Ge3 Pb1 Si1 Sn7 (No. 156) (at 4.5 GPa) was studied in PBEsol (remark: without LO-TO splitting), where its highest Γ-point phonon frequency equals 337 cm⁻¹. In1 Lu1 Mg2 Y2 (No. 164) (+1.5% biaxial strain in the (0001) plane, other dimensions held) was studied in rev-vdW-DF2, where its DOS near E$_F$ (about ±0.2 eV) equals 0.845 states/eV per atom.